Computed values

[r2SCAN+U] AgMnO3 (space group Im-3): ε″ (interband, 3 eV) = 7.1, ε″ (interband, 5 eV) = 4.3
[r²SCAN] scandium tin boride Sc6Sn2B (space group Fm-3m): ε″ (interband, 0.5 eV) = 40, ε″ (interband, 0.75 eV) = 23, ε″ (interband, 1 eV) = 7.7, ε″ (interband, 1.25 eV) = 7.6, ε″ (interband, 1.5 eV) = 14, ε″ (interband, 2 eV) = 18
[r2SCAN+U] copper cobalt oxide Cu2CoO4 (space group Fd-3m): ε″ (interband, 0.5 eV) = 0.00, ε″ (interband, 0.75 eV) = 0.01, ε″ (interband, 1 eV) = 0.99, ε″ (interband, 1.25 eV) = 3.2, ε″ (interband, 1.5 eV) = 8.9, ε″ (interband, 2 eV) = 16
[r²SCAN] Nb-V-Mo compound NbV3Mo4 (space group P4/mmm): ε″ (interband, 0.5 eV) = 66, ε″ (interband, 0.75 eV) = 40, ε″ (interband, 1 eV) = 30, ε″ (interband, 1.25 eV) = 30, ε″ (interband, 1.5 eV) = 30, ε″ (interband, 2 eV) = 28
[r²SCAN] Ca3Ga4 (space group Immm): ε″ (interband, 0.5 eV) = 17, ε″ (interband, 0.75 eV) = 19, ε″ (interband, 1 eV) = 18, ε″ (interband, 1.25 eV) = 17, ε″ (interband, 1.5 eV) = 20, ε″ (interband, 2 eV) = 20
[r²SCAN] Ta-W-Ru compound Ta4W3Ru (space group Pmmm): ε″ (interband, 3 eV) = 18, ε″ (interband, 5 eV) = 18
[r²SCAN] Zr-Ti-Zn compound ZrTi2Zn (space group P4/mmm): ε″ (interband, 0.5 eV) = 79, ε″ (interband, 0.75 eV) = 66, ε″ (interband, 1 eV) = 47, ε″ (interband, 1.25 eV) = 37, ε″ (interband, 1.5 eV) = 33, ε″ (interband, 2 eV) = 23
[r²SCAN] beta-Ti6Sn5: ε″ (interband, 0.5 eV) = 57, ε″ (interband, 0.75 eV) = 44, ε″ (interband, 1 eV) = 35, ε″ (interband, 1.25 eV) = 26, ε″ (interband, 1.5 eV) = 21, ε″ (interband, 2 eV) = 16
[r²SCAN] Mn-Ni-Rh-Al compound MnNiRhAl (space group F-43m): ε″ (interband, 0.5 eV) = 27, ε″ (interband, 0.75 eV) = 15, ε″ (interband, 1 eV) = 14, ε″ (interband, 1.25 eV) = 14, ε″ (interband, 1.5 eV) = 17, ε″ (interband, 2 eV) = 15
[r²SCAN] titanium copper phosphide TiCu2P (space group I41/amd): ε″ (interband, 0.5 eV) = 68, ε″ (interband, 0.75 eV) = 54, ε″ (interband, 1 eV) = 28, ε″ (interband, 1.25 eV) = 20, ε″ (interband, 1.5 eV) = 20, ε″ (interband, 2 eV) = 22
[r²SCAN] Ba-Ni-Zn compound BaNi2Zn3 (space group Cmcm): ε″ (interband, 0.5 eV) = 93, ε″ (interband, 0.75 eV) = 69, ε″ (interband, 1 eV) = 39, ε″ (interband, 1.25 eV) = 29, ε″ (interband, 1.5 eV) = 22, ε″ (interband, 2 eV) = 12
[r²SCAN] Au8Al2Sn (space group C2/m): ε″ (interband, 0.5 eV) = 114, ε″ (interband, 0.75 eV) = 70, ε″ (interband, 1 eV) = 50, ε″ (interband, 1.25 eV) = 38, ε″ (interband, 1.5 eV) = 31, ε″ (interband, 2 eV) = 20